A Ga atom (bonded to 5 O; 3.62 Å from the defect) at an O vacancy with one H 2.2 Å away (charge -1; as H on metal; the missing O was bonded to 2 Ga and 1 Zn; the metals nearest to the vacant site are Ga at 1.2 Å, Zn at 1.9 Å, Ga at 2.4 Å, Ga at 2.7 Å and Zn at 3.1 Å) in Ga-Zn-O in the amorphous phase (Ga:Zn at. ratio 2:1) was studied in r2SCAN (remark: such values missed their lab check; a learned potential made the glass; metals trap two of the electrons), where its C_Q (e²qQ/h) of ⁷¹Ga equals 12.0 MHz and its electric-field-gradient (EFG) asymmetry η equals 0.34.
A Ga atom (bonded to 4 O; 3.38 Å from the defect) at an O vacancy holding one H (charge -1; as H on metal; the missing O was bonded to 1 In, 1 Ga and 1 Zn; nearest metals Zn at 1.7 Å, Ga at 1.9 Å, In at 2.6 Å, Ga at 3.0 Å and Ga at 3.4 Å) in amorphous oxide with a metal composition of In:Ga:Zn = 1:2:1 was studied in r2SCAN (remark: such values missed their lab check; a learned potential made the glass; it may ionize in a larger cell; metals trap two of the electrons, and in HSE06 such forms are almost never as stable as charge +1), where its C_Q (e²qQ/h) of ⁷¹Ga equals 11.6 MHz and its electric-field-gradient (EFG) asymmetry η equals 0.70.